When the (110) surface of Mg2NbPd3 [P4/mmm] (10.3 Å film) is calculated with DFT (r2SCAN), the average distance from each atom to its closest neighbor is 2.693 angstrom, the slab thickness between the outermost nuclei is 8.860 angstrom and the shortest nearest-neighbor distance is 2.644 angstrom.
We ran r2SCAN0 on Rb₂InBiI₆ [R3, #146] and found that its computed E_gap is 2.28 eV.